Q: What does DFT (LDA) give for tetragonal Co2ZrSi2 (100) (space group No. 139) (7.4 Å thick) (remark: doubtful: it includes the strain energy of another functional's geometry)?
A: The surface energy σ is 3.04 J/m^2.

Q: What does r2SCAN+D3(BJ)-ATM give for cesium hexaiodostannate double perovskite (111) (6.7 Å thick) (remark: doubtful: it includes the strain energy of another functional's geometry)?
A: The surface energy σ is 0.12 J/m^2.

Task: estimate the PET-OMat-S (machine-learned potential) result for tetragonal NaAlGe (100) (space group No. 129) (4.2 Å thick).
Answer: surface energy σ 0.51 J/m^2

Task: estimate the DFT-PBE result for rhombohedral CdHgSSe (11-20) (space group No. 160) (8.5 Å thick) (remark: doubtful: it includes the strain energy of another functional's geometry).
Answer: surface energy σ 0.19 J/m^2

Q: What does PBE+D4 give for anticotunnite sodium sulphide (001) (16.6 Å thick) (remark: doubtful: it includes the strain energy of another functional's geometry)?
A: The surface energy σ is 0.45 J/m^2.

Task: estimate the DFT-PBE result for monoclinic ordered NiGe0.5Si0.5 (001) (space group No. 4) (13.8 Å thick) (remark: doubtful: it includes the strain energy of another functional's geometry).
Answer: surface energy σ 0.58 J/m^2

Q: What does DFT-PBEsol give for orthorhombic FeNiB2 (010) (space group No. 26) (7.8 Å thick) (remark: doubtful)?
A: The surface energy σ is 3.15 J/m^2.

Q: What does DFT-PBEsol give for the (010) surface of GeSnO4 (space group Cmmm) (13.1 Å film)?
A: The surface energy σ is 1.11 J/m^2.

Task: estimate the PET-OMat-S (machine-learned potential) result for orthorhombic TaNbAsP (010) (space group No. 44) (3.4 Å thick).
Answer: surface energy σ 1.80 J/m^2

Q: What does rev-vdW-DF2 give for tetragonal In3PAs2 (100) (space group No. 119) (4.3 Å thick) (remark: doubtful: it includes the strain energy of another functional's geometry)?
A: The surface energy σ is 0.54 J/m^2.

Task: estimate the RPBE result for cubic MoCoSi (110) (space group No. 216) (5.8 Å thick) (remark: doubtful: it includes the strain energy of another functional's geometry).
Answer: surface energy σ 1.91 J/m^2

Q: What does DFT-PBE give for tetragonal Sr2HfSnO6 (100) (space group No. 87) (5.8 Å thick)?
A: The surface energy σ is 0.95 J/m^2.

Task: estimate the MEAM (force field) result for the (11-20) surface of CoNi (space group R-3m) (6.1 Å film).
Answer: surface energy σ 2.02 J/m^2

Q: What does DFT-r2SCAN give for orthorhombic tin dioxide (010) (space group No. 61) (9.7 Å thick) (remark: doubtful: it includes the strain energy of another functional's geometry)?
A: The surface energy σ is 1.55 J/m^2.

Task: estimate the r2SCAN+D3(BJ)-ATM result for antifluorite dipotassium oxide (110) (4.5 Å thick).
Answer: surface energy σ 0.41 J/m^2

Task: estimate the PW91 result for rhombohedral CdMnSe2 (11-20) (space group No. 160) (8.6 Å thick) (remark: doubtful: it includes the strain energy of another functional's geometry).
Answer: surface energy σ 0.32 J/m^2

Q: What does DFT-PBE give for the (10-10) surface of TiNi2Al3 (space group P-3m1) (9.7 Å film)?
A: The surface energy σ is 1.34 J/m^2.

Task: estimate the LAK result for wurtzite boron phosphide (11-20) (4.8 Å thick) (remark: doubtful: it includes the strain energy of another functional's geometry).
Answer: surface energy σ 1.81 J/m^2

Q: What does DFT-PBEsol give for rutile vanadium dioxide (100) (space group No. 136) (11.4 Å thick) (remark: doubtful)?
A: The surface energy σ is 0.66 J/m^2.

Q: What does DFT (LDA) give for orthorhombic PtNiGeSi (010) (space group No. 26) (5.9 Å thick) (remark: doubtful: it includes the strain energy of another functional's geometry)?
A: The surface energy σ is 2.23 J/m^2.

Task: estimate the PET-OMat-S (machine-learned potential) result for the (110) surface of rock-salt LiCl (space group Fm-3m) (14.3 Å film).
Answer: surface energy σ 0.30 J/m^2

Task: estimate the DFT-PBE result for tungsten (111) (6.4 Å thick) (remark: doubtful: it includes the strain energy of another functional's geometry).
Answer: surface energy σ 3.79 J/m^2
As measured, W (Im-3m) has a mean surface energy of 2.9 J/m² (crystal-vapour).

Task: estimate the WC result for D023-ZrGa3 (100) (4.0 Å thick) (remark: doubtful: it includes the strain energy of another functional's geometry).
Answer: surface energy σ 1.47 J/m^2

Q: What does SevenNet-0 (machine-learned potential) give for the (110) surface of Sc4AlN5 (space group C2/m) (8.8 Å film)?
A: The surface energy σ is 2.28 J/m^2.

Q: What does EAM (force field) give for hcp rhenium (11-20) (space group No. 194) (8.3 Å thick)?
A: The surface energy σ is 2.94 J/m^2.

Task: estimate the MACE-MPA-0 (machine-learned potential) result for a (010)-oriented surface of scotlandite (lead sulfite) (5.3 Å thick).
Answer: surface energy σ 0.23 J/m^2

Task: estimate the PET-OMAD-S (machine-learned potential) result for cubic indium (110) (space group No. 225) (10.1 Å thick).
Answer: surface energy σ 0.47 J/m^2
As measured, In (I4/mmm) has a mean surface energy of 0.6 J/m².

Task: estimate the DFT-r2SCAN result for the (11-20) surface of wurtzite InAs (space group P63mc) (8.6 Å film).
Answer: surface energy σ 0.50 J/m^2
When InAs (F-43m) is measured, the surface energy is 0.43 J/m² (single crystal, (110) face, indentation).

Task: estimate the DFT-PBEsol result for the (100) surface of CoNiSi2 (space group P21) (13.2 Å film).
Answer: surface energy σ 2.18 J/m^2

Q: What does DFT-PBE give for tetragonal TiMoN (100) (space group No. 119) (8.5 Å thick)?
A: The surface energy σ is 1.78 J/m^2.

Q: What does DFT-PBEsol give for orthorhombic LaCoAl4 (001) (space group No. 51) (20.8 Å thick)?
A: The surface energy σ is 1.25 J/m^2.

Q: What does DFT (LDA) give for rhombohedral ordered Mg0.5Zn0.5O (10-10) (space group No. 166) (5.3 Å thick) (remark: doubtful: it includes the strain energy of another functional's geometry)?
A: The surface energy σ is 2.28 J/m^2.